r2SCAN meta-GGA run on chalcopyrite AgInS2 [I-42d], Pd substituting for In, 1 in 10 finished: cell length a = 5.829 Å, unit cell dimension c = 11.43 Å, mean distance between the dopant and its 4 nearest neighbours = 2.361 Å, relative change in mean atomic volume = -1.411 %
r2SCAN meta-GGA run on cubic magnesium dioxide, O-site B, 6.25% B doping finished: cell length a = 4.892 Å, average distance from the dopant site to its nearest neighbor = 1.261 Å, relative change in mean atomic volume = 3.628 %
r2SCAN meta-GGA run on Ba2O5Zr2 [No. 123], Ba-site Ca (8-fold site), sublattice concentration 1/8 finished: cell length a = 4.198 Å, unit cell dimension c = 8.171 Å, mean distance between the dopant and its 8 nearest neighbours = 2.796 Å, relative change in mean atomic volume = -1.979 %
r2SCAN meta-GGA run on La3Pt2Zn4 [C2/m] finished: cell length a = 11.21 Å, length of lattice vector b = 4.420 Å, unit cell dimension c = 8.653 Å